Calculated properties

We ran r2SCAN+rVV10 with HSE06 band edges on a film of TiSe2 (0001) (P-3m1) on SrSiO3 (11-1) (C2/c) (remark: this method failed a lab check: a barrier's change between two metals on one substrate) and found that its electron barrier is 3.24 eV and its hole barrier is 3.22 eV.
When a film of CuMnAs (001) (P4/nmm) on LiAlGe (100) (F-43m) is calculated with r2SCAN+rVV10 with HSE06 band edges (remark: this method failed a lab check: a barrier's change between two metals on one substrate), the electron barrier is 0.107 eV and the hole barrier is 0.218 eV.